bare cubic TaN(100), recoil ejection of N from the surface, kick 50° from the outward normal at a random open azimuth to the N atom, which has 5 N-Ta bonds to the surface and is outermost, 0.77 nm² cell at 0 K
functional: r²SCAN molecular dynamics
remark: not checked against measurements; r2SCAN probably overstates the slab's magnetism
outward E_kin of N after escape (estimate for 11.22 eV recoil): 0.21 eV
outward E_kin of N after escape (estimate for 16.64 eV recoil): 3.10 eV